| Crystal | Symmetry | Functional | Minimum distance from Cl to its nearest neighbors [Å] | Longest Cl–X distance (X = first-shell neighbor) [Å] |
|---|---|---|---|---|
| monoclinic ScBi2SeS3Cl | Cm | hybrid DFT (HSE06) | 3.141 | 4.140 |